SrLa (space group I-4m2, #119)
functional: r2SCAN meta-GGA
total magnetic moment per atom: 0.00 Bohr magnetons per atom

ScGeBO5 (space group C2/c)
functional: r2SCAN+rVV10
ρ$_{calc}$: 4.79 g/cm3
energy relative to the most stable decomposition products: 57 meV/atom
E$_{coh}$ per atom: 6.34 eV per atom

Hf$_2$GeO$_2$ (space group P6$_3$/mmc, #194)
functional: r2SCAN meta-GGA
ΔE$_f$: -2.33 eV per atom

V$_3$CoNi$_2$Si$_3$ (space group P2$_1$/c, #14)
functional: r2SCAN meta-GGA
ρ$_{calc}$: 6.30 g/cm3
energy relative to the most stable decomposition products: 0 meV/atom
E$_{coh}$ per atom: 5.27 eV per atom
DOS at E$_F$: 0.48 per eV per atom

Fe$_5$Si$_3$(0 0 1) surface (space group Pbam, #55)
functional: r2SCAN meta-GGA
surface energy per unit area: 1.89 J m⁻²

TiTaO$_3$ (space group P2$_1$, #4)
functional: r2SCAN+U
ρ$_{calc}$: 7.86 g/cm3
energy relative to the most stable decomposition products: 63 meV/atom
DOS at E$_F$: 0.21 per eV per atom

BaSn$_2$AsN (space group P-1, #2)
functional: r2SCAN meta-GGA
ΔE$_f$: -0.50 eV per atom

Er2LuC2 (space group Fddd)
functional: r2SCAN meta-GGA
remark: 4f moments left out; the magnetic order is undecided
total magnetic moment per atom: 0.20 Bohr magnetons per atom

KMnSb (space group P4/nmm, #129)
functional: UppASD on a fit to orders in HSE06
AFM transition temperature T_N (as used in spin dynamics): 325 K
magnon linewidth at the top of the spin-wave spectrum (300 K): 2.5 THz

beta-silicon carbide
functional: derived from diffusion Monte Carlo on cohesion (with LDA's fixed nodes) and from the RPA on formation and cohesion (on r2SCAN's orbitals)
cohesive-energy deficit in the random-phase approximation (RPA): 0.33 eV per atom

TcAs$_4$ (space group P-1, #2)
functional: HSE06 hybrid DFT
ΔE$_f$: -0.25 eV per atom

MgMn2Pd3 (space group P2/m)
functional: r2SCAN meta-GGA
volume magnetization μ$_{0M}$: 0.00 T
spin polarization ratio at the Fermi energy (absolute value): 0.00 %
FM stabilisation energy against the most favourable competing order: -136 meV per magnetic atom